At the PBE level, the CoPtSi2 (001) surface in P21 (4.7 Å film) (remark: doubtful) shows a DOS within ~0.2 eV of E_F of 0.555 states/eV per atom.
At the PBEsol level, the GeSi4C (11-20) surface in P3m1 (5.4 Å film) shows a DOS within ~0.2 eV of E_F of 0.227 states/eV per atom.